{"formula": "KLiMgSiS4", "sg": "Pca21, No. 29", "xc": "r²SCAN+rVV10", "E_form [eV atom⁻¹]": -1.34}
{"formula": "Li4Pd3Pt", "sg": "P-6m2, No. 187", "case": "spin-orbit: if heavy", "xc": "Ziman's formula (on r²SCAN's electron-phonon coupling, with PBEsol's spin-orbit correction)", "phonon-limited TCR at 300 K (r2SCAN, including any SOC correction) [% per K]": 0.367}